Relaxed structures from a DFT study of interstitial H near the interface of Al2O3 on As-terminated GaAs(001)

They can include metastable forms and reference structures, such as a clean host or a free molecule. Learned potentials proposed many of the starting structures, and made any amorphous part.

A periodic cell (Al56As56Ga48H5O78, net moment 1 μB), relaxed in HSE06:
243
Lattice="11.3358 0 0 0 11.3358 0 -0.0883 -0.3394 31.3893" pbc="T T T"
As 9.629 3.463 0.023
As 1.078 6.572 0.243
As 3.873 3.869 0.309
As 7.525 7.301 0.308
As 0.854 0.375 0.389
H 0.043 5.492 0.507
As 10.28 10.055 0.571
As 4.893 10.158 0.73
As 6.507 0.688 0.85
Ga 8.607 5.287 1.378
Ga 11.145 2.522 1.631
Ga 2.679 5.425 1.746
Ga -0.004 8.098 1.795
Ga 5.899 8.198 1.884
Ga 2.761 10.933 1.851
Ga 8.475 11.018 2.038
Ga 5.099 2.995 2.332
As 1.356 3.827 3.121
H 4.147 4.01 3.14
As 7.195 3.999 3.061
As 9.852 6.671 3.121
As 4.261 6.802 3.102
As 4.108 1.008 3.336
As 9.935 1.143 3.291
As 1.427 9.465 3.257
As 7.181 9.524 3.451
Ga 5.679 5.327 4.514
Ga 11.302 5.286 4.547
Ga 8.471 2.563 4.622
Ga 0.006 10.97 4.634
Ga 2.747 2.51 4.694
Ga 8.567 8.031 4.732
Ga 2.875 8.101 4.661
Ga 5.656 10.971 4.704
As 7.07 1.113 6.045
As 4.25 3.938 6.017
As 1.412 6.672 6.013
As 1.371 1.051 6.099
As 9.901 3.931 6.059
As 7.044 6.692 6.08
As 9.952 9.542 6.067
As 4.228 9.558 6.094
Ga 8.494 10.986 7.446
Ga 5.637 2.517 7.458
Ga 11.287 2.475 7.484
Ga 2.828 5.304 7.476
Ga 8.475 5.309 7.497
Ga 0.032 8.117 7.455
Ga 5.66 8.147 7.491
Ga 2.81 10.984 7.508
As 4.248 1.085 8.885
As 9.886 1.056 8.905
As 1.396 3.883 8.887
As 7.059 3.891 8.905
As 4.23 6.74 8.9
As 9.915 6.739 8.876
As 1.407 9.533 8.899
As 7.081 9.576 8.886
Ga 2.821 2.48 10.315
Ga 8.467 2.474 10.325
Ga 5.659 5.335 10.309
Ga 11.306 5.304 10.296
Ga 2.818 8.143 10.337
Ga 8.498 8.147 10.301
Ga 11.305 10.94 10.3
Ga 5.676 11.015 10.303
As 1.399 1.022 11.688
As 4.24 3.933 11.717
As 9.848 3.938 11.725
As 1.39 6.696 11.73
As 7.096 6.728 11.738
As 4.245 9.602 11.702
As 9.875 9.552 11.75
As 7.091 1.059 11.769
Ga 11.258 2.438 13.02
Ga 5.694 2.558 13.12
Ga 11.265 8.075 13.124
Ga 5.693 8.21 13.082
Ga 2.809 5.303 13.176
Ga 2.838 10.997 13.155
Ga 8.497 10.97 13.229
Ga 8.455 5.32 13.255
As 1.362 3.76 14.447
As 4.263 1.181 14.5
As 4.3 6.806 14.504
As 1.383 9.484 14.473
As 9.958 1.086 14.558
As 7.039 9.532 14.628
As 7.044 3.879 14.701
As 9.909 6.722 14.684
Ga 11.229 5.027 15.917
Ga 2.835 8.164 15.921
Ga 0.11 10.964 15.917
Ga 5.664 11.123 15.918
Ga 2.8 2.488 16
Ga 5.494 5.304 16.027
Ga 8.542 2.422 16.103
Ga 8.54 8.22 16.135
As 1.935 6.05 17.005
As 9.546 10.172 17.146
As 3.69 10.198 17.154
As 1.86 0.597 17.406
As 3.701 4.343 17.438
As 10.134 3.584 17.524
As 7.051 6.682 17.507
As 7.038 1.014 17.563
H 5.942 2.101 17.74
H 1.47 6.31 18.421
Al 8.702 5.21 18.588
Al 10.031 9.846 19.41
Al 4.234 10.26 19.498
O 9.737 6.118 19.689
Al 6.391 7.393 19.722
O 10.894 8.337 19.948
O 5.058 8.727 20.007
O 5.298 0.288 20.087
O 8.404 10.137 20.118
O 8.185 4.345 20.152
O 2.228 7.49 20.236
O 2.567 10.305 20.172
Al 7.269 0.136 20.263
O 2.724 1.992 20.26
Al 1.477 0.572 20.395
O 5.478 3.248 20.419
Al 1.182 9.076 20.39
O 0.057 10.656 20.41
O 5.122 6.258 20.45
O 8.257 1.609 20.558
Al 4.439 1.795 20.566
O 0.258 1.964 20.601
O 0.356 4.634 20.62
Al 3.936 7.552 20.699
Al 7.247 3.073 20.808
O 2.841 4.681 20.807
Al 1.55 5.908 20.788
O 7.741 7.753 20.786
Al 1.531 3.267 20.936
Al 9.887 4.766 20.916
Al 9.588 7.428 20.911
Al 4.591 4.697 21.128
Al 9.983 1.668 21.278
Al 7.872 9.251 21.845
O 9.692 3.276 22.058
O 9.603 8.91 22.138
O 7.203 10.93 22.104
O 9.738 6.063 22.165
O 1.055 9.053 22.162
O 1.774 0.622 22.268
O 4.401 1.7 22.337
O 3.767 7.724 22.432
Al 10.931 10.131 22.37
O 10.144 0.412 22.489
O 1.331 6.369 22.505
O 7.008 2.914 22.584
O 4.847 4.53 22.845
O 1.476 3.445 22.88
O 4.135 10.245 22.949
Al 3.403 0.394 23.005
Al 2.073 7.917 23.002
O 6.682 8.534 23.158
Al 4.941 8.816 23.256
Al 5.447 2.614 23.43
Al 8.567 3.07 23.405
Al 1.341 1.798 23.55
Al 7.516 0.237 23.731
Al 1.309 5.059 23.693
Al 9.533 5.94 23.887
O 8.641 1.557 24.217
O 11.203 10.337 24.174
O 6.021 0.946 24.358
O 8.486 4.517 24.355
Al 10.047 0.415 24.516
O 2.739 1.14 24.477
O 8.752 7.395 24.45
O 8.656 10.427 24.547
O -0.03 1.802 24.597
Al 4.596 5.059 24.577
O 11.094 5.365 24.632
O 2.757 5.599 24.583
O 2.055 8.483 24.654
Al 6.739 7.674 24.807
O 4.949 3.325 24.932
O 4.928 8.248 24.925
O 6.28 5.941 25.013
Al 9.115 8.899 25.32
Al 0.778 9.522 25.379
Al 7.495 4.9 25.822
Al 3.482 9.015 25.78
O 4.254 10.604 25.926
Al 5.617 0.372 25.99
Al 2.861 0.541 26.153
O 7.575 8.528 26.247
O 10.725 8.766 26.273
Al -0.014 1.984 26.372
Al 2.726 6.039 26.37
O 1.924 10.342 26.365
O 10.305 0.526 26.493
O 4.139 5.034 26.478
Al 10.817 5.114 26.461
O 8.992 5.612 26.598
Al 4.734 3.381 26.701
O 4.452 1.517 26.821
O 1.708 1.846 26.812
O 6.978 0.077 26.94
O 6.552 3.833 26.939
O 1.122 5.627 26.941
O 3.163 7.695 26.938
O 10.636 3.466 26.953
Al 7.723 8.414 27.972
Al 11.109 8.715 28.091
Al 10.328 0.331 28.263
O 3.751 3.153 28.393
Al 8.828 5.652 28.376
Al 1.712 2.36 28.542
O 7.429 6.75 28.476
O 9.408 8.626 28.608
O 0.201 10.365 28.647
Al 6.931 0.142 28.658
Al 4.445 1.398 28.725
O 11.211 1.783 28.721
Al 6.8 3.579 28.714
O 10.545 5.503 28.66
O 1.028 7.643 28.653
Al 2.944 7.745 28.725
O 8.46 4.032 28.875
Al 1.03 5.763 28.872
O 5.128 -0.235 28.983
O 6.214 1.945 28.983
O 2.887 5.935 29.004
O 8.804 0.026 29.092
O 2.662 0.933 29.122
Al 10.564 3.548 29.075
O 1.091 3.907 29.134
O 7.106 9.536 29.196
O 5.646 4.887 29.345
O 4.826 7.801 29.272
O 2.932 9.452 29.358
Al 3.884 4.548 29.499
Al 1.742 10.766 29.567
Al 6.104 6.594 29.721
Al 4.747 9.554 29.737
Al 8.784 9.752 29.95
H 7.02 0.077 30.851

A periodic cell (Al112As112Ga96H9O156, charge +1), relaxed in HSE06:
485
Lattice="11.3358 11.3358 0 -11.3358 11.3358 0 -0.0883 -0.3394 31.3893" pbc="T T T"
As -1.708 3.483 0.05
As -1.711 14.803 0.032
As 1.139 6.559 0.286
As -3.795 7.336 0.304
As 3.621 14.872 0.263
As 1.115 17.854 0.254
As -3.84 18.63 0.324
As -10.495 11.712 0.389
As 0.87 11.756 0.387
H 0.073 5.494 0.508
As -1 10.035 0.549
As -7.113 15.473 0.465
H 0.049 16.794 0.492
H -5.979 16.478 0.594
As -1.036 21.346 0.563
As -6.488 10.142 0.733
As 4.851 10.162 0.74
As -4.761 11.88 0.912
As 6.556 11.934 0.915
Ga -2.761 5.304 1.403
Ga -2.76 16.608 1.395
Ga -0.207 2.52 1.645
Ga -0.174 13.88 1.633
Ga 5.374 14.032 1.746
Ga 2.705 16.62 1.693
Ga 0.035 8.093 1.827
Ga 0.029 19.382 1.806
Ga 2.66 5.437 1.855
Ga -5.441 8.167 1.881
Ga 5.88 8.198 1.895
Ga -8.61 10.972 1.878
Ga 2.754 11.037 1.891
Ga -5.85 13.865 1.957
Ga -2.73 10.931 2.09
Ga 8.559 10.951 2.083
As 7.07 15.323 3
As 1.328 3.843 3.147
As -1.497 6.696 3.123
As -4.24 15.321 3.073
As -1.512 18.01 3.125
As 4.231 18.08 3.055
As 4.234 6.823 3.161
As 1.321 15.202 3.159
As 1.438 9.51 3.266
As -7.278 12.453 3.326
As -1.403 12.517 3.305
As 4.124 12.521 3.284
As 9.925 12.498 3.313
As 1.42 20.798 3.262
As -4.193 9.541 3.446
As 7.138 9.55 3.463
Ga 5.648 16.67 4.513
Ga -0.063 5.312 4.566
Ga -2.911 13.91 4.636
Ga 8.398 13.926 4.591
Ga -0.069 16.635 4.576
Ga -5.694 16.68 4.557
Ga 2.868 19.403 4.638
Ga -0.005 22.306 4.648
Ga -2.785 8.055 4.735
Ga 2.852 8.142 4.701
Ga -5.726 11.021 4.688
Ga -0.003 10.991 4.651
Ga 5.6 11.061 4.672
Ga -8.64 13.892 4.728
Ga 2.708 13.889 4.699
Ga -2.79 19.387 4.73
As -1.479 3.938 6.035
As 1.386 6.696 6.023
As 7.047 12.47 6.043
As -7.118 15.291 6.029
As 4.222 15.296 6.01
As 1.388 18.023 6.017
As -4.309 6.692 6.056
As -7.128 9.559 6.058
As -1.403 9.561 6.072
As 4.22 9.609 6.087
As -9.978 12.394 6.102
As 1.369 12.407 6.1
As -4.295 12.455 6.053
As -1.473 15.274 6.066
As -4.304 18.036 6.077
As -1.406 20.888 6.073
Ga 8.471 11.003 7.448
Ga -0.082 2.491 7.475
Ga -2.881 5.316 7.495
Ga 2.798 5.331 7.491
Ga 0.006 8.135 7.471
Ga -5.694 8.156 7.473
Ga 5.64 8.172 7.481
Ga -8.534 10.982 7.503
Ga -2.863 10.995 7.458
Ga 2.8 11.006 7.521
Ga -0.067 13.826 7.486
Ga -5.719 13.862 7.468
Ga 5.617 13.874 7.456
Ga -2.882 16.651 7.513
Ga 2.805 16.66 7.482
Ga 0.013 19.466 7.465
As 1.368 3.895 8.882
As -1.446 6.748 8.876
As 4.213 6.765 8.896
As -4.278 9.579 8.881
As 1.389 9.552 8.901
As 7.063 9.588 8.883
As -7.109 12.426 8.883
As -1.468 12.406 8.904
As 4.233 12.444 8.89
As 9.865 12.407 8.902
As -4.303 15.239 8.912
As 1.377 15.233 8.888
As 7.038 15.243 8.904
As -1.44 18.086 8.879
As 4.213 18.095 8.894
As 1.39 20.883 8.899
Ga -0.053 5.316 10.302
Ga -2.86 8.155 10.307
Ga 2.799 8.161 10.342
Ga -5.677 11.023 10.306
Ga -0.049 10.956 10.306
Ga 5.66 11.03 10.307
Ga -8.54 13.825 10.313
Ga -2.887 13.821 10.331
Ga 2.802 13.832 10.323
Ga 8.447 13.824 10.328
Ga -5.7 16.69 10.314
Ga -0.048 16.652 10.303
Ga 5.64 16.689 10.312
Ga -2.857 19.494 10.306
Ga 2.802 19.493 10.34
Ga -0.048 22.293 10.302
As -1.507 3.948 11.727
As -4.258 6.738 11.743
As 1.375 6.708 11.727
As -7.108 9.614 11.705
As -1.479 9.564 11.747
As 4.229 9.617 11.703
As -9.956 12.371 11.69
As 1.381 12.373 11.691
As -7.116 15.277 11.712
As -1.506 15.285 11.727
As 4.225 15.282 11.718
As 1.377 18.045 11.729
As -4.258 18.075 11.74
As -1.477 20.902 11.746
As -4.262 12.402 11.77
As 7.076 12.405 11.771
Ga -0.096 2.45 13.029
Ga -0.095 13.787 13.029
Ga -0.088 8.086 13.124
Ga -5.659 8.222 13.089
Ga 5.677 8.224 13.087
Ga -5.66 13.904 13.123
Ga 5.678 13.905 13.126
Ga -0.087 19.423 13.124
Ga 2.794 5.312 13.174
Ga -8.512 11.012 13.157
Ga -2.854 10.979 13.234
Ga 2.825 11.013 13.158
Ga 8.482 10.981 13.234
Ga 2.796 16.65 13.177
Ga -2.901 5.328 13.263
Ga -2.9 16.664 13.261
As 1.354 3.769 14.447
As 1.355 15.106 14.446
As 4.285 6.811 14.502
As 1.368 9.5 14.468
As -7.094 12.53 14.505
As 4.244 12.53 14.506
As 4.286 18.148 14.504
As 1.367 20.836 14.469
As -4.311 9.544 14.633
As 7.026 9.545 14.632
As -1.393 12.427 14.561
As 9.942 12.427 14.563
As -1.441 6.729 14.68
As -4.308 15.222 14.703
As 7.029 15.221 14.707
As -1.441 18.066 14.678
Ga -0.12 5.035 15.914
Ga 2.82 8.176 15.911
Ga 0.099 10.97 15.925
Ga -5.688 11.135 15.921
Ga 5.649 11.135 15.924
Ga -0.119 16.371 15.913
Ga 2.818 19.51 15.91
Ga 0.097 22.304 15.926
Ga -8.553 13.836 16.014
Ga 2.784 13.836 16.013
Ga -5.855 16.653 16.033
Ga 5.48 16.651 16.035
Ga -2.806 8.227 16.138
Ga -2.807 13.765 16.11
Ga 8.529 13.763 16.113
Ga -2.806 19.563 16.136
As 1.919 6.068 17.001
As 1.919 17.403 17.001
As -1.804 10.183 17.149
As -7.662 10.202 17.151
As 3.675 10.204 17.154
As 9.53 10.181 17.151
As 3.675 4.37 17.444
As -9.479 11.929 17.414
As 1.857 11.931 17.414
As 3.674 15.705 17.446
As -1.204 3.584 17.521
As -4.283 6.677 17.51
As -1.205 14.921 17.519
As -4.281 18.014 17.511
As -4.307 12.353 17.569
As 7.028 12.354 17.573
H -5.403 13.434 17.764
H 5.934 13.435 17.767
H 1.45 6.338 18.413
H 1.451 17.675 18.413
Al -2.633 5.205 18.586
Al -2.631 16.543 18.587
Al -1.302 9.843 19.408
Al -1.304 21.176 19.409
Al -7.103 10.249 19.491
Al 4.234 10.255 19.496
O -1.597 6.113 19.686
Al -4.942 7.384 19.723
Al 6.396 7.389 19.723
O -1.595 17.448 19.691
O -0.438 8.333 19.945
O -0.44 19.668 19.948
O -6.277 8.717 20.001
O 5.061 8.723 20.004
O -2.929 10.128 20.121
O 8.407 10.129 20.124
O -6.038 11.611 20.086
O 5.3 11.614 20.094
O -3.146 4.337 20.152
O 2.233 7.486 20.236
O -8.766 10.294 20.174
O 2.57 10.299 20.179
O -3.147 15.674 20.151
O 2.231 18.815 20.24
Al -4.065 11.463 20.259
Al 7.271 11.464 20.267
O -8.608 13.321 20.255
O 2.73 13.319 20.268
Al 1.185 9.071 20.391
O 0.059 10.65 20.416
Al -9.856 11.899 20.388
Al 1.482 11.9 20.404
O -5.855 14.575 20.415
O 5.481 14.575 20.426
Al 1.186 20.402 20.391
O 0.059 21.984 20.414
O -6.209 6.248 20.456
O 5.126 6.253 20.451
O 0.262 1.957 20.599
O 0.362 4.629 20.619
O -3.074 12.934 20.556
O 8.261 12.936 20.562
Al -6.893 13.122 20.56
Al 4.444 13.122 20.576
O 0.263 13.291 20.604
O 0.362 15.961 20.622
Al -7.396 7.542 20.698
Al 3.941 7.548 20.698
O 2.846 4.675 20.805
Al 1.556 5.903 20.782
O -3.593 7.745 20.788
O 7.744 7.745 20.791
Al -4.084 14.399 20.801
Al 7.251 14.402 20.81
O 2.847 16.008 20.818
Al 1.555 17.233 20.794
Al 1.536 3.26 20.927
Al -1.445 4.758 20.911
Al -1.745 7.423 20.906
Al 1.535 14.594 20.941
Al -1.444 16.093 20.914
Al -1.744 18.756 20.912
Al 4.596 4.69 21.121
Al 4.596 16.024 21.137
Al -1.348 1.661 21.279
Al -1.348 12.994 21.277
Al -3.459 9.243 21.843
Al 7.878 9.244 21.846
O -1.636 3.27 22.06
O -1.73 8.901 22.139
O -4.132 10.92 22.103
O 7.207 10.921 22.11
O -1.638 14.602 22.056
O -1.727 20.238 22.143
O -1.592 6.057 22.161
O 1.058 9.048 22.165
O -1.588 17.391 22.166
O 1.062 20.38 22.165
O -9.556 11.946 22.264
O 1.777 11.951 22.28
O -6.934 13.026 22.332
O 4.405 13.028 22.347
O -7.561 7.717 22.432
O 3.774 7.72 22.433
Al -0.404 10.123 22.37
Al -0.398 21.458 22.367
O 1.343 6.365 22.502
O -1.19 11.741 22.494
O 10.154 11.742 22.494
O 1.336 17.696 22.511
O -4.324 14.241 22.578
O 7.016 14.245 22.589
O -6.484 15.855 22.84
O 1.486 3.434 22.874
O 1.478 14.772 22.887
O 4.856 15.853 22.854
Al 2.08 7.916 23.001
O -7.196 10.234 22.972
O 4.131 10.236 22.977
Al -7.929 11.719 23
Al 3.406 11.725 23.018
Al 2.081 19.244 23.002
O -4.645 8.525 23.164
O 6.687 8.527 23.165
Al -6.386 8.804 23.261
Al 4.947 8.809 23.263
Al -2.761 3.063 23.408
Al -5.888 13.946 23.418
Al 5.454 13.946 23.436
Al -2.765 14.396 23.399
Al 1.346 1.787 23.541
Al 1.345 13.127 23.561
Al 1.324 5.048 23.677
Al -3.816 11.565 23.726
Al 7.521 11.564 23.736
Al 1.317 16.385 23.697
Al -1.793 5.934 23.879
Al -1.791 17.267 23.887
O -0.137 10.325 24.18
O -2.695 12.886 24.219
O 8.648 12.885 24.221
O -0.125 21.663 24.175
O -5.315 12.274 24.349
O -2.843 15.845 24.348
O -2.829 4.508 24.366
O 6.026 12.271 24.361
O -2.569 7.385 24.459
Al -1.288 11.745 24.516
Al 10.055 11.742 24.507
O -8.595 12.463 24.476
O 2.741 12.468 24.492
O -2.579 18.719 24.453
O -0.02 1.792 24.596
Al 4.603 5.049 24.57
O -0.226 5.352 24.619
O 2.767 5.587 24.582
O -2.679 10.42 24.552
O 8.666 10.42 24.551
O -0.029 13.127 24.607
Al 4.613 16.384 24.585
O -0.232 16.694 24.643
O 2.768 16.922 24.583
O 2.061 8.473 24.66
O 2.067 19.804 24.66
Al -4.585 7.665 24.81
Al 6.746 7.665 24.809
O -6.397 8.235 24.932
O 4.934 8.238 24.933
O -6.386 14.651 24.926
O 4.976 14.654 24.948
O -5.035 5.933 25.02
O -5.057 17.266 25.017
Al -2.21 8.894 25.321
Al -2.211 20.225 25.317
Al 0.784 9.516 25.38
Al 0.786 20.842 25.375
Al -3.821 4.894 25.832
Al -7.845 8.994 25.787
Al 3.487 9.005 25.784
Al -3.83 16.225 25.81
O -7.082 10.592 25.942
O 4.252 10.596 25.95
Al -5.719 11.695 25.972
Al 5.616 11.699 25.989
Al -8.478 11.857 26.146
Al 2.861 11.875 26.173
O -3.747 8.515 26.258
O 7.587 8.519 26.251
O -0.602 8.756 26.281
O -0.599 20.085 26.274
Al -0.001 1.972 26.366
Al -0.503 5.09 26.428
Al 2.729 6.027 26.362
O -9.414 10.327 26.373
O 1.918 10.337 26.377
Al -0.011 13.312 26.382
Al 2.741 17.36 26.365
O 4.131 5.008 26.492
O -1.032 11.855 26.506
O 10.318 11.857 26.504
Al -0.505 16.445 26.472
O 4.16 16.37 26.475
O -2.31 5.598 26.613
O -2.341 16.938 26.594
Al -6.589 14.703 26.69
Al 4.748 14.721 26.719
O 1.716 1.822 26.828
O -6.877 12.846 26.819
O 4.465 12.851 26.828
O 1.711 13.192 26.819
O 1.125 5.614 26.948
O 3.164 7.679 26.944
O -4.353 11.395 26.916
O 6.984 11.385 26.927
O -4.771 15.147 26.921
O 1.144 16.946 26.95
O -0.669 3.456 26.962
O -0.702 14.795 26.968
O 6.571 15.175 26.958
O 3.176 19.012 26.951
Al -3.603 8.388 27.981
Al 7.739 8.418 27.975
Al -0.215 8.697 28.091
Al -0.202 20.033 28.087
Al -1.004 11.657 28.272
Al 10.343 11.663 28.27
Al -2.48 5.629 28.39
O -7.573 14.457 28.438
O 3.779 14.489 28.412
Al -2.495 16.984 28.369
O -3.886 6.724 28.489
O -3.883 18.093 28.49
Al 1.712 2.335 28.556
O -1.916 8.603 28.615
Al -4.384 11.452 28.625
Al 6.944 11.468 28.638
Al 1.73 13.692 28.558
O -0.779 16.843 28.649
O -1.907 19.96 28.606
O -0.775 5.48 28.73
O 1.035 7.62 28.666
Al 2.947 7.731 28.731
O 0.197 10.347 28.664
Al -6.877 12.712 28.705
Al 4.454 12.732 28.73
O -0.123 13.105 28.735
Al -4.517 14.902 28.689
Al 6.82 14.903 28.728
O 1.049 18.959 28.666
Al 2.966 19.043 28.741
O 0.212 21.688 28.658
O -0.116 1.775 28.753
O -2.846 4.004 28.881
Al 1.043 5.738 28.866
O -2.861 15.361 28.869
Al 1.056 17.075 28.876
O 2.9 5.918 29.028
O -6.184 11.088 28.988
O 5.145 11.095 28.999
O -5.103 13.266 28.973
O 6.242 13.262 28.98
Al -0.77 14.874 29.05
Al -0.762 3.542 29.099
O -2.534 11.347 29.109
O 8.815 11.366 29.105
O 2.671 12.232 29.069
O -8.657 12.253 29.148
O 1.08 15.232 29.131
O 2.917 17.237 29.061
O 1.117 3.888 29.161
O -4.215 9.529 29.207
O 7.133 9.542 29.212
O -6.486 7.789 29.278
O 4.835 7.802 29.274
O -5.672 16.223 29.297
O -8.387 9.431 29.365
O 2.931 9.437 29.369
O 5.673 16.195 29.394
Al 3.911 4.536 29.493
Al -9.579 10.744 29.571
Al 1.748 10.762 29.557
Al 3.912 15.828 29.617
Al -5.219 6.569 29.728
Al 6.113 6.591 29.707
Al -6.575 9.537 29.726
Al 4.739 9.553 29.737
Al -2.529 9.722 29.95
Al 8.816 9.749 29.936
H 6.856 11.752 30.85
H -4.581 11.895 30.859
